Calculated properties

compound, symmetry, method, result
hexagonal Ca3GaNa3P4, P63mc, DFT-r2SCAN, stiffness matrix element C11 81.6 GPa; stiffness matrix element C12 31.7 GPa; stiffness matrix element C13 21.7 GPa; stiffness matrix element C33 90.6 GPa; stiffness matrix element C44 24.0 GPa
orthorhombic Co3Ga4Ru, Pmmm, DFT-r2SCAN, stiffness matrix element C11 262 GPa; stiffness matrix element C12 135 GPa; stiffness matrix element C13 121 GPa; stiffness matrix element C22 330 GPa; stiffness matrix element C23 97.8 GPa; stiffness matrix element C33 318 GPa